Relaxed structures from a DFT study of an As dangling bond (backed by three Ga) near the interface of HfO2 on GaAs(110)

They can include metastable forms and reference structures, such as a clean host or a free molecule. Learned potentials proposed many of the starting structures, and made any amorphous part.

A reaction's end (As48Ga48H5Hf39O79, net moment 1 μB), relaxed in r2SCAN:
219
Lattice="11.3358 0 0 0 12.0234 0 -0.0142 0.5917 27.5038" pbc="T T T"
As 7.143 0.041 0.032
Ga 8.219 2.247 0.087
As 1.293 0.113 0.312
As 6.947 4.367 0.283
Ga 2.885 2.037 0.435
As 1.401 4.035 0.456
As 7.346 8.254 0.55
Ga 2.697 10.155 0.569
Ga 8.749 10.257 0.596
Ga 8.545 6.175 0.655
As 1.337 8.081 0.731
Ga 2.683 6.036 0.799
Ga 5.886 0.149 2.193
As 9.855 2.163 2.193
Ga 0.076 0.232 2.411
As 4.356 2.105 2.416
Ga 5.712 4.164 2.397
Ga 5.797 8.219 2.415
As 4.36 10.211 2.363
Ga 0.028 4.057 2.452
As 4.379 6.207 2.503
As 10.016 6.113 2.582
As 10.056 10.239 2.63
Ga 11.316 8.168 2.71
Ga 8.561 2.147 4.297
As 1.491 0.205 4.438
As 7.125 0.16 4.351
Ga 2.976 2.148 4.439
As 1.515 4.147 4.413
As 7.121 4.144 4.42
Ga 2.928 10.222 4.394
Ga 8.52 6.146 4.499
Ga 2.917 6.174 4.479
As 7.148 8.189 4.48
Ga 8.545 10.203 4.526
As 1.525 8.198 4.572
As 9.966 2.18 6.339
Ga 5.734 0.166 6.37
Ga 0.07 4.17 6.391
Ga 5.731 4.165 6.442
As 4.295 10.207 6.434
Ga 0.068 0.185 6.453
As 4.317 2.17 6.478
As 4.321 6.184 6.491
As 9.975 6.179 6.472
Ga 0.06 8.186 6.533
Ga 5.721 8.201 6.461
As 9.988 10.202 6.512
Ga 8.552 2.182 8.354
As 1.488 4.193 8.385
Ga 2.872 10.213 8.448
As 7.144 12.192 8.373
As 1.443 0.186 8.498
Ga 2.881 2.167 8.47
As 7.124 4.186 8.453
Ga 2.903 6.191 8.496
Ga 8.544 6.191 8.462
As 1.478 8.19 8.524
As 7.127 8.21 8.473
Ga 8.579 10.191 8.514
As 9.999 2.211 10.338
Ga 0.088 4.205 10.367
Ga 5.657 4.182 10.44
Ga 5.702 12.198 10.351
As 4.263 2.165 10.486
As 4.285 6.218 10.525
As 9.954 6.182 10.458
Ga 0.077 8.149 10.541
Ga 5.674 8.241 10.452
As 4.224 10.227 10.476
As 10.018 10.172 10.523
Ga 0.051 12.214 10.551
As 7.287 12.198 12.224
Ga 8.515 2.286 12.255
As 1.54 4.183 12.329
As 7.046 4.203 12.437
Ga 8.401 6.223 12.361
As 7.042 8.244 12.457
Ga 8.586 10.136 12.509
Ga 2.753 10.215 12.501
Ga 2.924 2.141 12.587
As 1.466 8.126 12.581
As 1.381 12.241 12.649
Ga 2.988 6.155 12.656
Ga 5.674 12.115 13.95
Ga 0.001 4.515 14.145
As 10.033 2.352 14.2
As 9.675 6.249 14.41
Ga 11.176 8.208 14.427
As 4.164 10.236 14.416
Ga 5.694 4.173 14.519
Ga 5.66 8.256 14.51
As 4.344 2.08 14.57
Ga 11.121 12.234 14.635
As 4.311 6.199 14.747
As 9.792 10.202 14.682
H 8.98 2.416 15.287
O 1.185 5.106 15.393
O 6.476 11.693 15.609
H 6.614 8.488 15.722
O 7.012 4.137 15.943
O 0.388 8.043 16.321
O 0.06 0.722 16.513
Hf 4.354 11.936 16.64
Hf 8.315 5.635 16.734
Hf 1.545 6.277 16.833
O 8.648 7.898 17.206
O 9.049 3.838 17.298
O 6.508 6.307 17.424
Hf 10.22 9.07 17.355
Hf 7.226 11.637 17.401
O 3.057 1.204 17.467
O 5.827 1.211 17.481
O 2.707 10.764 17.49
Hf 6.899 2.885 17.61
O 3.207 7.504 17.628
O 8.5 1.336 17.661
Hf 10.364 2.349 17.654
O 2.866 4.938 17.704
O 5.068 3.803 17.845
O 5.351 10.532 17.794
O 8.969 10.671 17.805
O 0.197 5.53 18.016
Hf 4.616 5.962 18.018
Hf 1.271 12.205 18.063
O 1.057 2.478 18.195
Hf 3.177 3.041 18.378
Hf 3.674 9.302 18.499
O 8.707 5.964 18.732
O 0.02 10.444 18.72
Hf 7.391 7.573 18.933
O 10.782 0.948 19.133
O 10.619 7.946 19.063
O 5.254 7.785 19.224
O 7.262 11.788 19.497
O 7.138 3.231 19.645
Hf 10.535 5.933 19.63
Hf 9.331 11.676 19.62
O 10.393 3.459 19.662
O 2.126 9.079 19.876
O 7.685 9.276 19.875
O 1.899 0.694 19.983
O 4.301 2.178 20.023
O 2.211 3.775 20.043
O 4.886 5.258 19.975
O 4.184 10.356 20.233
Hf 0.696 2.425 20.449
Hf 0.142 9.156 20.411
Hf 6.26 10.468 20.646
O 7.213 6.769 20.789
Hf 8.754 3.377 20.927
Hf 5.498 3.483 20.939
O 8.912 1.244 20.986
O 0.651 6.409 21.029
O 10.098 10.609 21.138
Hf 3.454 0.611 21.235
O 9.407 5.268 21.208
Hf 5.239 6.816 21.296
O 3.266 7.082 21.445
O 5.406 12.149 21.529
Hf 2.238 5.184 21.553
O 10.059 8.068 21.704
Hf 3.12 9.178 21.77
O 5.3 8.836 21.892
O 0.135 1.297 22.1
O 0.855 3.714 22.115
O 7.198 4.32 22.105
O 4.087 4.316 22.227
O 1.137 8.928 22.258
O 7.46 10.818 22.368
O 2.861 1.903 22.563
Hf 8.17 6.224 22.552
O 2.993 11.096 22.554
O 5.879 2.341 22.69
Hf 9.164 9.571 22.797
Hf 9.644 0.896 22.886
O 9.294 2.992 22.861
Hf 0.19 7.261 23.078
O 5.852 6.509 23.195
O 7.752 8.162 23.173
Hf 6.18 12.329 23.338
O 1.749 5.89 23.379
O 9.985 6.047 23.609
Hf 0.904 2.439 23.765
O 10.022 11.155 23.835
Hf 4.192 3.08 23.948
Hf 5.913 8.741 23.936
O 3.525 8.815 23.924
O 7.855 1.129 24.036
Hf 7.567 3.185 24.014
O 10.245 8.591 24.218
O 5.348 10.689 24.164
O 4.541 1.014 24.484
O 7.795 5.326 24.474
Hf 3.365 11.427 24.547
O 10.669 1.469 24.638
O 1.67 12.507 24.657
O 2.399 3.242 24.837
O 3.982 5.073 24.774
O 0.157 4.244 24.933
O 5.89 3.562 25.007
Hf 5.793 5.732 25.175
O 0.911 7.298 25.177
O 7.551 9.779 25.151
Hf 2.02 5.279 25.295
O 0.983 9.902 25.33
Hf 9.779 5.103 25.374
Hf 11.288 11.686 25.414
H 7.309 10.663 25.482
O 5.696 7.669 25.551
Hf 2.594 8.556 25.65
O 8.791 3.363 25.774
H 7.518 9.251 26.017
Hf 10.77 8.583 26.111
O 3.432 10.343 26.303
O 3.141 6.785 26.426
O 9.783 6.777 26.583
O 10.078 10.435 26.673
H 3.919 2.614 26.782

A reaction's end (As48Ga48H5Hf39O79, net moment 1 μB), relaxed in r2SCAN:
219
Lattice="11.3358 0 0 0 12.0234 0 -0.0142 0.5917 27.5038" pbc="T T T"
Ga 8.285 2.421 0.109
As 1.243 0.128 0.315
As 6.874 4.4 0.287
As 7.273 0.172 0.379
Ga 2.82 2.055 0.436
As 1.333 4.05 0.427
As 7.235 8.259 0.503
Ga 8.743 10.164 0.514
Ga 8.499 6.181 0.584
Ga 2.619 10.155 0.568
As 1.265 8.077 0.727
Ga 2.632 6.046 0.78
As 9.81 2.189 2.209
Ga 0.009 0.233 2.395
Ga 5.702 0.185 2.393
As 4.258 2.161 2.44
Ga 11.312 4.108 2.435
Ga 5.664 4.191 2.425
Ga 5.705 8.229 2.434
As 4.267 10.208 2.381
As 4.307 6.212 2.502
As 9.928 6.148 2.553
As 9.962 10.232 2.603
Ga 11.265 8.179 2.71
Ga 8.503 2.18 4.322
As 1.408 0.212 4.433
As 7.08 0.178 4.412
As 1.435 4.171 4.412
As 7.063 4.158 4.436
Ga 2.844 10.236 4.423
Ga 2.88 2.175 4.466
Ga 2.85 6.191 4.488
Ga 8.463 6.158 4.5
As 7.09 8.194 4.47
Ga 8.479 10.208 4.532
As 1.455 8.205 4.578
As 9.915 2.189 6.346
Ga 5.665 0.183 6.418
Ga 0.01 4.187 6.405
As 4.236 10.216 6.44
Ga 0.006 0.196 6.465
As 4.249 2.178 6.486
Ga 5.665 4.176 6.46
As 4.263 6.188 6.486
As 9.917 6.189 6.467
Ga 0.001 8.196 6.547
Ga 5.651 8.21 6.462
As 9.932 10.206 6.504
Ga 8.499 2.192 8.365
As 1.441 4.198 8.385
As 7.099 12.196 8.391
As 1.394 0.19 8.496
Ga 2.827 2.176 8.488
As 7.075 4.187 8.456
Ga 2.85 6.2 8.5
Ga 8.489 6.196 8.464
As 1.431 8.193 8.523
As 7.078 8.213 8.459
Ga 2.819 10.221 8.461
Ga 8.525 10.197 8.515
As 9.958 2.213 10.336
Ga 0.044 4.21 10.371
As 9.913 6.185 10.449
Ga 5.659 12.203 10.37
As 4.224 2.167 10.493
Ga 5.616 4.187 10.451
As 4.25 6.218 10.511
Ga 0.032 8.156 10.541
Ga 5.63 8.247 10.452
As 4.186 10.229 10.477
As 9.977 10.174 10.515
Ga 0.006 12.219 10.553
As 7.259 12.2 12.231
Ga 8.479 2.291 12.257
As 1.508 4.184 12.324
As 7.013 4.208 12.443
Ga 8.368 6.227 12.359
As 7.011 8.244 12.447
Ga 8.556 10.137 12.511
Ga 2.72 10.22 12.506
Ga 2.895 2.149 12.597
Ga 2.955 6.159 12.637
As 1.439 8.127 12.566
As 1.353 12.246 12.641
Ga 5.649 12.125 13.957
Ga 11.308 4.505 14.143
As 10.007 2.345 14.194
As 9.662 6.253 14.396
Ga 11.168 8.206 14.422
As 4.141 10.241 14.416
Ga 5.665 4.184 14.53
Ga 5.626 8.257 14.502
As 4.317 2.089 14.583
Ga 11.111 12.233 14.633
As 4.263 6.208 14.729
As 9.779 10.201 14.678
H 8.949 2.415 15.272
O 1.153 5.063 15.408
O 6.46 11.681 15.611
H 6.594 8.466 15.707
O 7.002 4.148 15.944
O 0.411 8.03 16.303
O 0.092 0.721 16.5
Hf 4.382 11.917 16.65
Hf 8.325 5.637 16.72
Hf 1.592 6.263 16.805
O 8.672 7.907 17.193
O 9.075 3.841 17.269
Hf 10.253 9.068 17.348
O 6.521 6.311 17.445
Hf 7.264 11.649 17.388
O 3.095 1.191 17.48
O 5.858 1.222 17.472
O 2.732 10.753 17.498
O 8.53 1.343 17.636
Hf 10.396 2.353 17.638
Hf 6.932 2.888 17.607
O 2.918 4.921 17.666
O 3.242 7.491 17.659
O 5.383 10.539 17.819
O 8.997 10.669 17.797
O 5.113 3.817 17.901
O 0.279 5.535 18.037
Hf 4.642 5.959 18.071
Hf 1.297 12.204 18.059
O 1.092 2.474 18.183
Hf 3.22 3.032 18.372
Hf 3.694 9.298 18.521
O 8.768 5.97 18.698
O 0.042 10.453 18.719
Hf 7.437 7.573 18.925
O 10.666 7.959 19.05
O 10.812 0.943 19.115
O 5.295 7.814 19.253
O 7.301 11.796 19.477
O 7.172 3.232 19.643
O 10.424 3.439 19.631
Hf 10.587 5.957 19.618
Hf 9.373 11.661 19.616
O 2.159 9.083 19.893
O 7.724 9.269 19.878
O 1.936 0.703 19.979
O 4.345 2.18 20.038
O 2.259 3.775 20.026
O 4.851 5.285 20.038
O 4.212 10.355 20.247
Hf 0.734 2.433 20.426
Hf 0.17 9.171 20.426
Hf 6.292 10.478 20.618
O 7.245 6.686 20.735
Hf 8.795 3.35 20.901
Hf 5.529 3.5 20.949
O 8.957 1.239 20.975
O 0.719 6.39 21.02
Hf 3.493 0.615 21.236
O 9.465 5.237 21.176
O 10.137 10.623 21.154
Hf 5.307 6.896 21.314
Hf 2.324 5.184 21.54
O 3.325 7.101 21.489
O 5.434 12.142 21.54
O 10.126 8.066 21.671
Hf 3.159 9.193 21.799
O 5.352 8.881 21.96
O 0.184 1.301 22.08
O 0.926 3.714 22.1
O 7.242 4.289 22.093
O 4.117 4.26 22.268
O 1.18 8.932 22.263
O 7.512 10.861 22.294
Hf 8.228 6.167 22.513
O 2.906 1.884 22.594
O 3.038 11.113 22.555
O 5.943 2.322 22.708
Hf 9.173 9.576 22.827
Hf 9.704 0.89 22.87
O 9.331 2.982 22.854
Hf 0.24 7.246 23.036
O 7.806 8.09 22.986
O 5.906 6.488 23.195
Hf 6.255 12.29 23.336
O 1.821 5.891 23.371
O 10.035 6.025 23.576
Hf 0.977 2.437 23.738
O 10.109 11.168 23.825
Hf 4.241 3.04 23.977
Hf 7.595 3.162 23.988
Hf 6.139 8.77 23.992
O 3.486 8.932 23.975
O 7.912 1.112 24.066
O 10.326 8.556 24.154
O 5.46 10.675 24.251
O 4.609 0.978 24.504
O 7.854 5.287 24.453
Hf 3.441 11.367 24.546
O 10.736 1.483 24.616
O 7.904 9.67 24.745
O 1.737 12.458 24.68
O 4.029 5.059 24.799
O 2.447 3.226 24.859
O 0.214 4.231 24.889
O 5.945 3.544 25.028
Hf 5.843 5.726 25.141
O 0.909 7.266 25.186
Hf 9.841 5.092 25.339
Hf 2.06 5.278 25.276
H 7.878 10.473 25.272
O 0.951 9.88 25.369
Hf 0.001 11.706 25.4
O 5.825 7.657 25.572
Hf 2.563 8.563 25.664
O 8.847 3.368 25.811
Hf 10.724 8.583 26.053
O 3.41 10.345 26.348
O 3.155 6.798 26.432
O 9.747 6.769 26.552
O 10.035 10.451 26.642
H 6.322 12.552 26.719
H 3.898 2.599 26.825

A reaction's end (As48Ga48H5Hf39O79, net moment 1 μB), relaxed in r2SCAN:
219
Lattice="11.3358 0 0 0 12.0234 0 -0.0142 0.5917 27.5038" pbc="T T T"
As 7.107 0.057 0.012
Ga 8.226 2.249 0.086
As 1.273 0.113 0.306
As 6.921 4.349 0.281
Ga 2.862 2.046 0.432
As 1.37 4.041 0.438
Ga 8.542 6.124 0.642
Ga 2.679 10.158 0.567
Ga 8.752 10.327 0.55
As 1.325 8.081 0.726
As 7.39 8.251 0.678
Ga 2.665 6.035 0.792
Ga 5.865 0.153 2.203
As 9.833 2.158 2.189
Ga 0.047 0.225 2.402
As 4.331 2.1 2.412
Ga 0.01 4.055 2.449
Ga 5.696 4.155 2.411
As 4.332 10.218 2.366
As 4.347 6.184 2.506
Ga 5.723 8.211 2.471
As 9.992 6.112 2.583
As 10.015 10.218 2.617
Ga 11.301 8.164 2.707
Ga 8.54 2.144 4.304
As 1.457 0.193 4.431
As 7.103 0.155 4.352
Ga 2.949 2.14 4.44
As 1.489 4.134 4.411
As 7.101 4.132 4.425
Ga 2.897 10.22 4.404
Ga 8.494 6.137 4.508
Ga 2.885 6.165 4.49
As 7.127 8.179 4.492
Ga 8.514 10.203 4.531
As 1.5 8.188 4.57
As 9.946 2.168 6.34
Ga 5.709 0.161 6.376
Ga 0.048 4.16 6.397
Ga 5.704 4.156 6.449
As 4.272 10.197 6.435
Ga 0.041 0.178 6.457
As 4.292 2.156 6.477
As 4.298 6.168 6.491
As 9.956 6.167 6.471
Ga 0.036 8.179 6.537
Ga 5.688 8.192 6.474
As 9.967 10.188 6.505
Ga 8.53 2.173 8.358
As 1.471 4.179 8.386
As 7.128 12.177 8.372
Ga 2.86 2.157 8.474
As 7.106 4.17 8.454
Ga 2.88 6.182 8.5
Ga 8.523 6.179 8.465
As 1.461 8.176 8.52
As 7.109 8.195 8.471
Ga 2.849 10.205 8.452
Ga 8.556 10.181 8.512
As 1.424 12.197 8.494
As 9.983 2.198 10.338
Ga 0.071 4.194 10.37
Ga 5.64 4.173 10.444
Ga 5.684 12.188 10.351
As 4.248 2.151 10.487
As 4.271 6.203 10.523
As 9.94 6.169 10.456
Ga 0.061 8.14 10.539
Ga 5.655 8.231 10.455
As 4.21 10.215 10.474
As 10.004 10.158 10.517
Ga 0.031 12.204 10.548
As 7.276 12.186 12.221
Ga 8.5 2.277 12.255
As 1.527 4.171 12.331
As 7.034 4.193 12.439
Ga 8.388 6.214 12.361
As 7.03 8.231 12.454
Ga 8.572 10.126 12.504
Ga 2.742 10.208 12.502
Ga 2.911 2.132 12.587
As 1.457 8.116 12.576
As 1.369 12.231 12.644
Ga 2.974 6.146 12.652
Ga 5.667 12.109 13.948
Ga 11.324 4.502 14.147
As 10.021 2.34 14.202
As 9.669 6.243 14.409
Ga 11.171 8.201 14.422
As 4.155 10.23 14.419
Ga 5.686 4.168 14.522
Ga 5.65 8.25 14.509
As 4.336 2.072 14.573
Ga 11.118 12.226 14.63
As 4.297 6.193 14.747
As 9.786 10.194 14.681
H 8.968 2.401 15.288
O 1.168 5.077 15.409
O 6.475 11.688 15.608
H 6.609 8.475 15.72
O 7.011 4.137 15.947
O 0.394 8.034 16.318
O 0.068 0.72 16.512
Hf 4.359 11.934 16.635
Hf 8.318 5.632 16.732
Hf 1.557 6.271 16.821
O 8.653 7.901 17.209
O 9.057 3.837 17.296
Hf 10.228 9.071 17.346
O 6.514 6.31 17.43
Hf 7.23 11.633 17.397
O 3.067 1.202 17.471
O 5.838 1.211 17.478
O 2.716 10.762 17.491
Hf 10.373 2.347 17.643
Hf 6.909 2.883 17.61
O 3.218 7.504 17.634
O 8.512 1.332 17.67
O 2.879 4.936 17.698
O 5.36 10.531 17.797
O 8.974 10.67 17.806
O 5.081 3.802 17.857
O 0.222 5.538 18.029
Hf 4.624 5.964 18.022
Hf 1.28 12.205 18.06
O 1.066 2.48 18.193
Hf 3.188 3.04 18.374
Hf 3.684 9.303 18.499
O 8.716 5.964 18.733
O 0.033 10.446 18.712
Hf 7.403 7.575 18.934
O 10.794 0.953 19.131
O 10.627 7.952 19.062
O 5.265 7.789 19.233
O 7.267 11.79 19.497
O 7.147 3.235 19.647
Hf 10.545 5.941 19.629
Hf 9.337 11.685 19.61
O 10.402 3.465 19.661
O 2.137 9.083 19.879
O 7.693 9.276 19.884
O 1.908 0.694 19.984
O 4.311 2.176 20.027
O 2.226 3.777 20.041
O 4.892 5.264 19.982
O 4.192 10.361 20.237
Hf 0.705 2.429 20.44
Hf 0.153 9.164 20.403
Hf 6.268 10.471 20.646
O 7.224 6.776 20.797
Hf 8.765 3.387 20.923
Hf 5.507 3.486 20.936
O 8.919 1.252 20.982
O 0.661 6.413 21.034
O 10.108 10.616 21.128
Hf 3.464 0.61 21.234
O 9.417 5.276 21.212
Hf 5.25 6.822 21.3
O 3.276 7.087 21.446
Hf 2.251 5.187 21.548
O 5.415 12.15 21.536
O 10.067 8.072 21.699
Hf 3.131 9.18 21.771
O 5.31 8.842 21.899
O 0.145 1.302 22.094
O 0.87 3.718 22.11
O 7.205 4.331 22.108
O 4.097 4.318 22.232
O 1.146 8.934 22.26
O 7.472 10.825 22.369
O 2.875 1.901 22.568
Hf 8.182 6.232 22.555
O 3.011 11.094 22.564
O 5.894 2.345 22.691
Hf 9.175 9.579 22.783
Hf 9.654 0.902 22.877
O 9.305 2.999 22.858
Hf 0.2 7.264 23.069
O 5.853 6.526 23.21
O 7.762 8.175 23.187
Hf 6.197 12.33 23.341
O 1.763 5.896 23.377
O 9.995 6.054 23.61
Hf 0.917 2.443 23.756
O 10.033 11.16 23.824
Hf 4.205 3.083 23.948
Hf 5.92 8.735 23.948
O 3.548 8.802 23.935
O 7.869 1.136 24.035
Hf 7.575 3.19 24.007
O 10.247 8.598 24.213
O 5.368 10.689 24.178
O 4.559 1.018 24.49
O 7.806 5.33 24.474
O 10.68 1.473 24.63
Hf 3.383 11.436 24.552
O 1.681 12.506 24.658
O 2.41 3.246 24.832
O 3.995 5.077 24.78
O 0.169 4.242 24.914
O 5.903 3.566 25.008
Hf 5.807 5.732 25.182
O 0.911 7.298 25.175
O 7.551 9.797 25.182
Hf 2.03 5.28 25.289
O 0.982 9.903 25.329
Hf 9.796 5.1 25.369
Hf 11.297 11.693 25.403
O 5.765 7.672 25.586
Hf 2.591 8.561 25.65
H 7.254 10.645 25.565
O 8.802 3.368 25.776
H 7.631 9.229 25.99
Hf 10.775 8.584 26.102
O 3.433 10.346 26.305
O 3.15 6.794 26.425
O 9.769 6.783 26.576
O 10.065 10.437 26.66
H 3.899 2.613 26.78

A reaction's end (As48Ga48H5Hf39O79, net moment 1 μB), relaxed in r2SCAN:
219
Lattice="11.3358 0 0 0 12.0234 0 -0.0142 0.5917 27.5038" pbc="T T T"
As 7.029 0.113 -0.003
Ga 8.198 2.266 0.107
As 1.137 0.192 0.322
As 6.893 4.364 0.295
As 1.268 4.065 0.427
Ga 8.677 10.367 0.45
Ga 2.779 2.083 0.45
Ga 8.517 6.148 0.622
Ga 2.528 10.269 0.618
As 1.261 8.108 0.74
As 7.386 8.29 0.67
Ga 2.603 6.038 0.794
Ga 5.815 0.19 2.202
As 9.762 2.197 2.224
Ga 11.28 0.257 2.43
As 4.267 2.126 2.417
Ga 5.635 4.177 2.42
As 4.268 10.254 2.363
Ga 11.291 4.08 2.472
As 4.288 6.204 2.511
Ga 5.675 8.235 2.457
As 9.935 6.132 2.586
As 9.92 10.24 2.563
Ga 11.225 8.196 2.715
Ga 8.473 2.17 4.329
As 1.4 0.211 4.43
As 7.048 0.176 4.356
As 1.444 4.154 4.422
As 7.043 4.158 4.435
Ga 2.846 10.242 4.408
Ga 2.894 2.159 4.45
Ga 2.838 6.186 4.497
Ga 8.439 6.163 4.512
As 7.068 8.203 4.488
Ga 8.46 10.223 4.512
As 1.447 8.21 4.564
As 9.903 2.185 6.349
Ga 5.665 0.176 6.381
Ga 0.003 4.178 6.405
As 4.228 10.213 6.437
Ga -0.004 0.193 6.46
As 4.248 2.169 6.482
Ga 5.653 4.175 6.458
As 4.252 6.188 6.498
As 9.912 6.185 6.47
Ga 5.646 8.208 6.479
Ga 11.33 8.197 6.536
As 9.921 10.203 6.49
Ga 8.495 2.186 8.365
As 1.436 4.192 8.39
As 7.096 12.188 8.371
As 1.388 0.184 8.495
Ga 2.823 2.169 8.48
As 7.07 4.183 8.457
Ga 2.844 6.196 8.508
Ga 8.489 6.191 8.468
As 1.425 8.188 8.519
As 7.076 8.207 8.473
Ga 2.813 10.216 8.454
Ga 8.524 10.192 8.506
As 9.957 2.207 10.342
Ga 5.659 12.195 10.348
Ga 0.045 4.202 10.376
Ga 5.615 4.181 10.449
As 4.223 2.159 10.489
As 4.247 6.211 10.527
As 9.914 6.178 10.458
Ga 0.035 8.148 10.538
Ga 5.632 8.239 10.461
As 4.185 10.222 10.472
As 9.978 10.165 10.514
Ga 0.004 12.212 10.55
As 7.263 12.188 12.212
Ga 8.48 2.281 12.26
As 1.508 4.173 12.338
As 7.016 4.198 12.444
Ga 8.372 6.218 12.367
As 7.011 8.234 12.462
Ga 8.556 10.126 12.505
Ga 2.727 10.214 12.499
Ga 2.899 2.137 12.592
As 1.446 8.119 12.571
As 1.355 12.236 12.642
Ga 2.958 6.147 12.655
Ga 5.662 12.11 13.938
As 10.003 2.332 14.209
Ga 11.311 4.492 14.157
As 9.665 6.243 14.412
Ga 11.173 8.196 14.419
As 4.146 10.234 14.415
Ga 5.685 4.17 14.533
Ga 5.637 8.251 14.516
As 4.333 2.073 14.578
Ga 11.119 12.224 14.629
As 9.784 10.192 14.684
As 4.282 6.191 14.757
H 8.948 2.387 15.293
O 1.152 5.041 15.433
O 6.492 11.683 15.591
H 6.591 8.476 15.732
O 7.028 4.14 15.952
O 0.415 8.018 16.31
O 0.093 0.722 16.509
Hf 4.381 11.928 16.62
Hf 8.338 5.626 16.739
Hf 1.582 6.255 16.816
O 8.675 7.902 17.219
O 9.077 3.828 17.302
Hf 10.258 9.071 17.331
O 6.541 6.314 17.437
Hf 7.249 11.621 17.376
O 3.096 1.192 17.47
O 5.87 1.202 17.463
O 2.751 10.753 17.489
Hf 10.406 2.34 17.639
Hf 6.939 2.874 17.609
O 3.252 7.496 17.643
O 8.545 1.317 17.682
O 2.907 4.923 17.702
O 5.393 10.514 17.775
O 8.995 10.664 17.813
O 5.109 3.791 17.852
O 0.256 5.544 18.048
Hf 4.652 5.951 18.019
Hf 1.309 12.194 18.055
O 1.096 2.474 18.195
Hf 3.226 3.026 18.374
Hf 3.73 9.3 18.487
O 8.734 5.96 18.749
O 0.091 10.424 18.672
Hf 7.439 7.582 18.938
O 10.826 0.942 19.126
O 10.653 7.951 19.053
O 5.299 7.777 19.246
O 7.262 11.797 19.486
O 7.176 3.23 19.645
Hf 10.572 5.948 19.641
Hf 9.341 11.701 19.597
O 10.438 3.469 19.666
O 2.184 9.077 19.882
O 7.729 9.284 19.9
O 1.943 0.678 19.98
O 4.366 2.136 20.029
O 2.277 3.752 20.046
O 4.94 5.241 19.979
O 4.232 10.371 20.227
Hf 0.74 2.416 20.432
Hf 0.192 9.161 20.377
Hf 6.304 10.485 20.654
O 7.269 6.824 20.832
Hf 8.796 3.401 20.916
O 8.942 1.26 20.959
Hf 5.551 3.45 20.955
O 0.701 6.401 21.031
O 10.159 10.617 21.085
Hf 3.514 0.58 21.224
O 9.441 5.288 21.231
Hf 5.281 6.791 21.28
O 3.313 7.071 21.468
Hf 2.277 5.17 21.55
O 5.441 12.097 21.633
O 10.082 8.044 21.68
Hf 3.149 9.162 21.76
O 5.315 8.83 21.904
O 0.177 1.291 22.083
O 0.912 3.7 22.104
O 7.238 4.346 22.103
O 4.132 4.288 22.226
O 1.168 8.926 22.247
O 7.558 10.86 22.345
O 2.934 1.855 22.575
Hf 8.216 6.26 22.576
O 3.051 11.054 22.557
O 5.967 2.318 22.695
Hf 9.221 9.576 22.729
Hf 9.683 0.886 22.848
O 9.341 2.989 22.839
Hf 0.234 7.265 23.087
O 5.883 6.51 23.202
O 7.767 8.266 23.302
O 1.789 5.891 23.374
Hf 6.279 12.266 23.422
O 10.022 6.061 23.627
Hf 0.932 2.434 23.758
O 10.049 11.142 23.793
Hf 4.237 3.054 23.94
Hf 5.85 8.659 23.925
O 7.934 1.13 24.049
Hf 7.626 3.169 23.992
O 3.594 8.811 24.042
O 10.262 8.604 24.181
O 5.57 10.603 24.343
O 4.627 0.996 24.498
O 7.846 5.302 24.462
Hf 3.381 11.488 24.535
O 10.688 1.459 24.607
O 1.68 12.509 24.64
O 2.443 3.228 24.814
O 4.037 5.051 24.769
O 0.192 4.214 24.888
O 5.947 3.521 25.008
Hf 5.868 5.632 25.184
O 0.922 7.31 25.179
Hf 2.056 5.275 25.276
O 0.957 9.895 25.343
Hf 9.836 5.081 25.386
Hf 11.286 11.68 25.4
O 5.977 7.586 25.594
O 8.823 3.369 25.795
Hf 2.612 8.616 25.79
Hf 10.755 8.577 26.083
O 3.24 10.633 26.313
O 3.087 6.713 26.417
O 9.758 6.777 26.572
O 10.002 10.44 26.594
H 5.143 8.133 26.651
H 3.821 2.616 26.803
O 4.417 8.684 27.111
H 4.746 9.594 27.134
